Calculated properties

Calculations on Rh replacing Mo at the peak of the γ-surface path for a 1/2[11-1] displacement on (112) in molybdenum [Im-3m] with r2SCAN (remark: not checked against measurements) yield an E_seg at the site nearest the fault plane, negative for binding of -0.934 eV.
Calculations on a pair of neutral S and Tc atoms in vacuum (head-on approach along the lowest potential curve found, at the stated c.m. energy) with scalar-relativistic PBE0 (remark: not checked against measurements) yield a closest-approach distance at 1000 eV of 0.541 angstrom and a closest-approach distance at 3000 eV of 0.3694 angstrom.